Computed values

optB88-vdW on rev-vdW-DF2 geometries gives an ordered monolayer of the alcohol C8H18O (R-OH → RO* + ½ H2, R = octyl) on bare (110)-oriented tantalum surface (grafting density 4.35 molecules/nm², 1 per simulation cell) (remark: this kind of calculation missed its lab check; such changes were mostly too negative; noisy by about 0.05 eV) a work-function modification Δϕ due to the coating of -2.27 eV.

rev-vdW-DF2 gives an ordered monolayer of the thiol C11H25NS (R-SH → RS* + H*, R = 11-aminoundecyl, H* on a surface anion) on unpassivated (110) face of rutile-structured SnO2 (grafting density 4.66 molecules/nm², 2 per simulation cell) (remark: this kind of calculation missed its lab check; sensitive to the slab's thickness; such changes were mostly too negative; may be far off, as the layer closes the slab's gap) a work function shift ΔΦ on coating (vacuum-level step, excluding band bending) of -2.78 eV.